Calculated properties

[SCAN] ZrWSi4 (No. 22): density of states within about 0.2 eV of the Fermi level = 0.259 states/eV per atom
[GGA-PBEsol] Ag5AsBr2 (No. 166): density of states within about 0.2 eV of the Fermi level = 0.211 states/eV per atom